DFT results

Formula & Symmetry & Functional & Derivative of the HSE06 energy gap with respect to ln V [eV] & dE_g/dP (HSE06) [meV per GPa] \\
\hline
Al$_{3}$C$_{3}$Sc & Pbca & HSE06, on r2SCAN's cells & 0.85 & -4.8 \\
Tl4SiO4 & I41/a & HSE06, on r2SCAN's cells & 6.25 & -619 \\